Simulation summary

| Formula | Symmetry | Method | V/N [Å³ per atom] |
|---|---|---|---|
| InGa5Sb6 | P3m1 | DFT-r2SCAN | 29.9 |